- Ta5Nb6Au [Immm]: DFT-r2SCAN width of the photon-energy range with hyperbolic dispersion 0.00 eV, absorptive part ε$_{2}$ of the interband dielectric function averaged from 800 to 2500 nm 60
- trigonal Pt$_{2}$PdBa$_{6}$ [P$\bar{3}$1m]: r²SCAN+rVV10 width of the photon-energy range with hyperbolic dispersion 0.00 eV, absorptive part ε$_{2}$ of the interband dielectric function averaged from 800 to 2500 nm 18
- tetragonal Zn$_{2}$MgCuS$_{4}$ [I$\bar{4}$2m]: DFT-r2SCAN width of the photon-energy range with hyperbolic dispersion 0.00 eV, absorptive part ε$_{2}$ of the interband dielectric function averaged from 800 to 2500 nm 3.2
- V2Ni [Fmmm]: DFT-r2SCAN width of the photon-energy range with hyperbolic dispersion 0.00 eV, absorptive part ε$_{2}$ of the interband dielectric function averaged from 800 to 2500 nm 54
- orthorhombic InNi$_{2}$La [Pmma]: DFT-r2SCAN width of the photon-energy range with hyperbolic dispersion 0.00 eV, absorptive part ε$_{2}$ of the interband dielectric function averaged from 800 to 2500 nm 43
- Sc4Pd3Al [P4/mmm]: DFT-r2SCAN width of the photon-energy range with hyperbolic dispersion 0.00 eV, absorptive part ε$_{2}$ of the interband dielectric function averaged from 800 to 2500 nm 26
- monoclinic Ga$_{4}$RhMg$_{3}$ [C2/m]: DFT-r2SCAN width of the photon-energy range with hyperbolic dispersion 0.00 eV, absorptive part ε$_{2}$ of the interband dielectric function averaged from 800 to 2500 nm 47
- tetragonal Al$_{5}$HfMg$_{2}$ [I4/mmm]: DFT-r2SCAN width of the photon-energy range with hyperbolic dispersion 0.00 eV, absorptive part ε$_{2}$ of the interband dielectric function averaged from 800 to 2500 nm 45
- YScMg14 [P4/mmm]: DFT-r2SCAN width of the photon-energy range with hyperbolic dispersion 0.00 eV, absorptive part ε$_{2}$ of the interband dielectric function averaged from 800 to 2500 nm 61
- orthorhombic Sn$_{4}$CuBa [Cmcm]: DFT-r2SCAN width of the photon-energy range with hyperbolic dispersion 0.00 eV, absorptive part ε$_{2}$ of the interband dielectric function averaged from 800 to 2500 nm 62
- Mg8RuIn2 [Immm]: DFT-r2SCAN width of the photon-energy range with hyperbolic dispersion 0.00 eV, absorptive part ε$_{2}$ of the interband dielectric function averaged from 800 to 2500 nm 35
- orthorhombic Hg$_{2}$Rb [Imma]: DFT-r2SCAN width of the photon-energy range with hyperbolic dispersion 0.02 eV, absorptive part ε$_{2}$ of the interband dielectric function averaged from 800 to 2500 nm 10